According to CHGNet 0.3.0 (machine-learned potential), CuFeY (Imma) ((001) plane strained biaxially by +2%) has an E_strained − E_unstrained of 3.902 meV atom⁻¹ and an average in-plane stress (tensile positive) of 1.759 GPa.
According to PBE, Cd2Mg2SeTe3 (Amm2) (+1% strain applied along the [001] axis) has an E_strained − E_unstrained of 0.230 meV atom⁻¹ and a uniaxial tensile stress (negative in compression) of 0.230 GPa.
According to PET-OMat-S+D3(BJ) (machine-learned potential), W4SSe6Te (Cm) ((100) plane strained biaxially by -1.5%) has an E_strained − E_unstrained of 6.213 meV atom⁻¹ and an average in-plane stress (tensile positive) of -3.362 GPa.
According to PET-MAD-S 1.6 (machine-learned potential), Ga2In2As3Sb (Pm) ((001) plane strained biaxially by +1%) has an E_strained − E_unstrained of 1.791 meV atom⁻¹ and an average in-plane stress (tensile positive) of 1.058 GPa.